DFT results

LiCm₂OsO₆ (space group P2₁/c, No. 14) by r2SCAN -> formation energy -2.6 eV per atom